| compound | system | method | remark | electron binding energy of occupied level 2, numbered downward from the highest with degenerate levels taken together [eV] | electron binding energy of occupied level 3, numbered downward from the highest with degenerate levels taken together [eV] | electron binding energy of occupied level 4, numbered downward from the highest with degenerate levels taken together [eV] | electron binding energy of occupied level 5, numbered downward from the highest with degenerate levels taken together [eV] | electron binding energy of occupied level 6, numbered downward from the highest with degenerate levels taken together [eV] | electron binding energy of occupied level 7, numbered downward from the highest with degenerate levels taken together [eV] |
|---|---|---|---|---|---|---|---|---|---|
| gaseous SnCl3(NEtMe) | name: trichloro(ethylmethylamido)tin | G0W0@ωB97X-D3(BJ)//ωB97X-D3(BJ) | not checked against measurements | 11.9 | 11.9 | 12.3 | 13.1 | 13.2 | 13.6 |
| gaseous InMe2(NEtMe) | name: (ethylmethylamido)dimethylindium | G0W0@ωB97X-D3(BJ)//ωB97X-D3(BJ) | not checked against measurements | 9.5 | 9.9 | 12.0 | 12.6 | 13.6 | 13.8 |
| gaseous CdCl2 | name: cadmium dichloride | G0W0@ωB97X-D3(BJ)//ωB97X-D3(BJ) | not checked against measurements | 12.0 | 12.5 | 13.2 | 19.4 | 19.7 | 24.6 |
| gaseous InH2(SiMe3) | name: dihydrido(trimethylsilyl)indium | G0W0@ωB97X-D3(BJ)//ωB97X-D3(BJ) | not checked against measurements | 10.1 | 11.0 | 13.5 | 13.8 | 14.4 | 14.7 |
| gaseous GaF3(NHMe2) | name: (dimethylamine)trifluorogallium | G0W0@ωB97X-D3(BJ)//ωB97X-D3(BJ) | not checked against measurements | 13.7 | 14.3 | 14.8 | 14.8 | 15.1 | 15.7 |
| gaseous AlMe3(NH3) | name: amminetrimethylaluminium | G0W0@ωB97X-D3(BJ)//ωB97X-D3(BJ) | not checked against measurements | 11.3 | 12.9 | 13.2 | 14.9 | 18.6 | 21.1 |
| gaseous Te(iPr)Cl | name: chloro(isopropyl)tellurium | G0W0@ωB97X-D3(BJ)//ωB97X-D3(BJ) | not checked against measurements | 10.2 | 11.9 | 12.5 | 12.9 | 14.3 | 14.8 |
| gaseous SbH2(NMe2) | name: (dimethylamido)dihydridoantimony | G0W0@ωB97X-D3(BJ)//ωB97X-D3(BJ) | not checked against measurements | 9.5 | 11.8 | 12.2 | 13.1 | 14.0 | 15.2 |
| gaseous AlCpMe2 | name: (cyclopentadienyl)dimethylaluminium | G0W0@ωB97X-D3(BJ)//ωB97X-D3(BJ) | not checked against measurements | 9.4 | 10.2 | 11.2 | 13.2 | 13.4 | 13.6 |
| gaseous Te(NH2)(NHtBu) | name: amido(tert-butylamido)tellurium | G0W0@ωB97X-D3(BJ)//ωB97X-D3(BJ) | not checked against measurements | 8.9 | 10.2 | 11.1 | 12.0 | 12.3 | 13.1 |
| gaseous SnH3(OSiMe3) | name: trihydrido(trimethylsiloxo)tin | G0W0@ωB97X-D3(BJ)//ωB97X-D3(BJ) | not checked against measurements | 10.4 | 11.6 | 12.6 | 12.8 | 13.5 | 13.9 |
| gaseous InH2Cl | name: chlorodihydridoindium | G0W0@ωB97X-D3(BJ)//ωB97X-D3(BJ) | not checked against measurements | 11.4 | 11.7 | 12.1 | 15.1 | 23.8 | 25.5 |
| gaseous MgCp(NEt2) | name: (cyclopentadienyl)(diethylamido)magnesium | G0W0@ωB97X-D3(BJ)//ωB97X-D3(BJ) | not checked against measurements | 8.9 | 10.4 | 11.7 | 12.0 | 12.8 | 13.0 |
| gaseous GaF3(PMe3) | name: trifluoro(trimethylphosphine)gallium | G0W0@ωB97X-D3(BJ)//ωB97X-D3(BJ) | not checked against measurements | 13.2 | 13.5 | 14.0 | 14.3 | 15.1 | 15.6 |
| gaseous Bi(OtBu)3 | name: tris(tert-butoxo)bismuth | G0W0@ωB97X-D3(BJ)//ωB97X-D3(BJ) | not checked against measurements | 9.4 | 9.8 | 10.1 | 10.4 | 12.0 | 12.3 |
| gaseous SnClI3 | name: chlorotriiodotin | G0W0@ωB97X-D3(BJ)//ωB97X-D3(BJ) | not checked against measurements | 10.6 | 11.6 | 12.7 | 13.1 | 16.3 | 21.5 |